Calculated properties

* PtGe64 in R-3m, rhombohedral, Bi at infinite dilution: DFT-r2SCAN solution energy of Bi 1.22 eV, solution energy of Bi referenced to its chemical potential at saturation 1.22 eV, relaxation volume of the Bi solute 18.2 Å^3
* ScHf6N in C2/c, monoclinic, Bi at infinite dilution: DFT-r2SCAN solution energy of Bi -0.21 eV, solution energy of Bi referenced to its chemical potential at saturation 1.65 eV, relaxation volume of the Bi solute -1.0 Å^3
* Cr2B (dichromium boride) in I4/mcm, tetragonal, Bi at infinite dilution: DFT-r2SCAN solution energy of Bi 5.34 eV, solution energy of Bi referenced to its chemical potential at saturation 5.34 eV, relaxation volume of the Bi solute 13.5 Å^3
* ZnZr8N4 in I4/m, dilute Bi solute: DFT-r2SCAN solution energy of Bi -1.36 eV, solution energy of Bi referenced to its chemical potential at saturation -0.43 eV, relaxation volume of the Bi solute 4.7 Å^3
* monoclinic Nb6C5, Bi at infinite dilution: DFT-r2SCAN solution energy of Bi 5.71 eV, solution energy of Bi referenced to its chemical potential at saturation 5.71 eV, relaxation volume of the Bi solute 9.4 Å^3
* ordered Sn0.25Ge0.75 in P-4m2, tetragonal, Bi at infinite dilution: DFT-r2SCAN solution energy of Bi 0.89 eV, solution energy of Bi referenced to its chemical potential at saturation 0.89 eV, relaxation volume of the Bi solute 24.3 Å^3
* Hf2SnN MAX phase in P63/mmc, dilute Bi solute: DFT-r2SCAN solution energy of Bi 1.07 eV, solution energy of Bi referenced to its chemical potential at saturation 1.07 eV, relaxation volume of the Bi solute 1.9 Å^3
* Rh7Ir3 in C2/m, monoclinic, Bi at infinite dilution: DFT-r2SCAN solution energy of Bi 0.72 eV, solution energy of Bi referenced to its chemical potential at saturation 1.10 eV, relaxation volume of the Bi solute 8.2 Å^3
* Hf3Co in Cmcm, orthorhombic, Bi at infinite dilution: DFT-r2SCAN solution energy of Bi 0.11 eV, solution energy of Bi referenced to its chemical potential at saturation 0.92 eV, relaxation volume of the Bi solute 2.7 Å^3
* Fe2CoGa in F-43m, dilute Bi solute: DFT-r2SCAN solution energy of Bi 2.38 eV, solution energy of Bi referenced to its chemical potential at saturation 2.38 eV, relaxation volume of the Bi solute 11.2 Å^3
* CrB-type zirconium monosilicide, Bi at infinite dilution: DFT-PBEsol solution energy of Bi 1.71 eV, solution energy of Bi referenced to its chemical potential at saturation 1.98 eV, relaxation volume of the Bi solute 13.5 Å^3
* Zr6N5 in C2/m, monoclinic, Bi at infinite dilution: DFT-r2SCAN solution energy of Bi 5.92 eV, solution energy of Bi referenced to its chemical potential at saturation 6.70 eV, relaxation volume of the Bi solute 11.9 Å^3